Simulation summary

InGaZnO4 (amorphous, low density, 4.75 g/cm³), Ga atom (bonded to 4 O; 3.92 Å from the defect) at interstitial H (charge -1; as H on metal; nearest metals Zn at 1.7 Å, In at 2.2 Å, In at 2.2 Å, Ga at 2.9 Å and In at 3.3 Å) by r2SCAN (remark: such values missed their lab check; a learned potential made the glass; usually not the lowest form at this charge; includes a lasting rearrangement of the glass) -> ⁷¹Ga NMR quadrupolar coupling parameter C_Q 12.7 MHz, asymmetry parameter of the nuclear quadrupole interaction 0.38
a-Ga2O3, Ga atom (bonded to 5 O; 3.93 Å from the defect) at interstitial H (charge +1; as a hydroxyl; nearest metals Ga at 2.5 Å, Ga at 2.7 Å, Ga at 2.8 Å, Ga at 2.8 Å and Ga at 2.8 Å) by r2SCAN (remark: such values missed their lab check; a learned potential made the glass; the sign means little, as η is near 1) -> ⁷¹Ga NMR quadrupolar coupling parameter C_Q 10.9 MHz, asymmetry parameter of the nuclear quadrupole interaction 1